r2SCAN run on Ga2PAs (P3m1), neutral As interstitial, 36-atom cell, from the pure elements (remark: doubtful: it includes the strain energy of another functional's geometry) finished: defect formation enthalpy ΔHf = 3.76 eV
PBEsol run on cubic BaSrZrTiO6 (F-43m) finished: mean atomic volume = 13.2 Å3/atom
PET-OMat-S (machine-learned potential) run on trigonal Al2InN3 (10-10) surface (P-3m1), 13.1-Å-thick slab finished: surface formation energy = 2.59 J/m2
PBEsol run on Cd2ZnS2Se (I-4m2), (100) surface, 8.1 Å film finished: EA = 4.20 eV